Simulation summary

formula & symmetry & functional & result \\
\hline
rhombohedral Zn₂In₂S₅ & R3m & r2SCAN+rVV10 & ⟨q_Bader⟩(Zn) 0.96 e; ⟨q_Bader⟩(In) 1.38 e; ⟨q_Bader⟩(S) -0.93 e \\
tetragonal Nb₂CoB₂ & P4/mbm & DFT (r2SCAN) & formation energy from the elements -0.66 eV/atom \\
RbAgCdCl4 & P21/m & r2SCAN+rVV10 & mean atomic volume 27.5 A^3/atom \\
Y3NiSi3 & C2/m & DFT (r2SCAN) & formation energy from the elements -0.87 eV/atom \\
Y2MgTe3 & R-3c & r2SCAN+rVV10 & wavelength of the reflectance dip 540 nm; minimum reflectance of the dip 14 % \\
orthorhombic CaIn₂Se₄ & Cmcm & r2SCAN+rVV10 & energy above hull (E_hull) 34 meV atom⁻¹; energy of cohesion 3.73 eV/atom; crystal density 5.64 g/cm^3 \\
Rb2Tb2PuS6 & C2/m & r2SCAN+rVV10 shifted to the HSE06 gap & principal refractive index at 589 nm (axis nearly normal to the ab plane) 2.08; refractive index at 589 nm in a direction 32° from the a axis 2.34; real part of the refractive index at 589 nm with the electric field 33° off the b axis 2.39 \\
rhombohedral Y₂Th & R3̄m & DFT (r2SCAN) & formation energy from the elements 0.01 eV/atom \\